Calculated properties

r2SCAN+rVV10 with HSE06 band edges predicts that ZnO (11-20) [P63mc] on HfO2 (100) [P42/nmc], lattice match 2 has a valence-band offset (film minus the substrate) of 1.00 eV and a conduction-band offset (film minus the substrate) of -2.78 eV. Experimentally, the interface of HfO2 with ZnO has a conduction band offset of 2.29 eV (HfO2's edge is the higher).
r2SCAN+rVV10 with HSE06 band edges predicts that LiTaO3 (11-20) [R3c] on La2Hf2O7 (110) [Fd-3m] has a valence-band offset (film minus the substrate) of -0.601 eV and a conduction-band offset (film minus the substrate) of -1.26 eV.
r2SCAN+rVV10 with HSE06 band edges gives BN (0001) [P63/mmc] on BaMg2As2 (10-11) [P-3m1] a valence-band offset (film minus the substrate) of -3.46 eV and a conduction-band offset (film minus the substrate) of 0.484 eV.
r2SCAN+rVV10 with HSE06 band edges gives SrS (100) [Fm-3m] on SrNiF6 (11-20) [R-3m] a valence-band offset (film minus the substrate) of 2.78 eV and a conduction-band offset (film minus the substrate) of 2.37 eV.
r2SCAN+rVV10 with HSE06 band edges gives KErS2 (10-14) [R-3m] on SiO2 (10-10) [P3221] (remark: 4f levels left out) a valence-band offset (film minus the substrate) of 2.16 eV and a conduction-band offset (film minus the substrate) of -2.50 eV.
r2SCAN+rVV10 with HSE06 band edges predicts that F-43m CdSe(110) on Pnnm RuSb2(110), fit 2 has a valence-band offset (film minus the substrate) of -0.750 eV and a conduction-band offset (film minus the substrate) of 0.119 eV.
r2SCAN+rVV10 with HSE06 band edges predicts that Si (100) [Fd-3m] on NaInS2 (10-14) [R-3m] has a valence-band offset (film minus the substrate) of 2.03 eV and a conduction-band offset (film minus the substrate) of 0.346 eV.
r2SCAN+rVV10 with HSE06 band edges predicts that Pbcn BiVO4(010) on P63mc ZnO(10-10) has a valence-band offset (film minus the substrate) of -0.680 eV and a conduction-band offset (film minus the substrate) of 0.348 eV.
r2SCAN+rVV10 with HSE06 band edges predicts that P63mc AlN(0001)B on P-3m1 SrMg2N2(0001), fit 2 has a valence-band offset (film minus the substrate) of 1.12 eV and a conduction-band offset (film minus the substrate) of 3.81 eV.
r2SCAN+rVV10 with HSE06 band edges gives KF (100) [Fm-3m] on KDyS2 (10-14) [R-3m] (remark: 4f levels left out) a valence-band offset (film minus the substrate) of -4.77 eV and a conduction-band offset (film minus the substrate) of 0.470 eV.
r2SCAN+rVV10 with HSE06 band edges gives P63mc CdSe(10-10) on Cmcm SnSe(010) a valence-band offset (film minus the substrate) of -1.28 eV and a conduction-band offset (film minus the substrate) of -0.312 eV.
r2SCAN+rVV10 with HSE06 band edges predicts that CaS (100) [Fm-3m] on SrMg2Bi2 (0001) [P-3m1] has a valence-band offset (film minus the substrate) of -2.94 eV and a conduction-band offset (film minus the substrate) of -0.107 eV.